Simulation summary

Crystal  Symmetry  Theory  Remark  E$_{f}$ [eV per atom]
Co$_{2}$NbPt  Fm$\bar{3}$m  PBEsol  -  -0.15
Mn$_{4}$O$_{9}$P$_{2}$  Pnma  vdW-DF  doubtful: it includes the strain energy of another functional's geometry  -1.93
In$_{4}$NiPd$_{2}$  R$\bar{3}$m  r2SCAN+rVV10  -  -0.29
Ag$_{2}$CuIn$_{2}$Ni  P3m1  LDA  doubtful: it includes the strain energy of another functional's geometry  0.07